First-principles data

SO2Cl2 [Fdd2]; HSE06+D3; a-axis lattice constant 10.60 angstrom; unit-cell parameter b 15.43 angstrom; length of lattice vector c 5.455 angstrom; theoretical density 2.010 g/cm3; average nearest-neighbour interatomic distance 1.639 angstrom; smallest first-neighbour distance of oxygen 1.408 angstrom